Computed values

At the DFT (r2SCAN) level, inverse spinel Mg2SnO4 [Imma] shows a density of 4.76 g/cc, an energy relative to competing phases of 10 meV atom⁻¹ and an energy of cohesion of 5.08 eV atom⁻¹. Experiment gives Mg2SnO4 (spinel, Fd-3m) a density of 4.864 g/cm³ (X-ray density).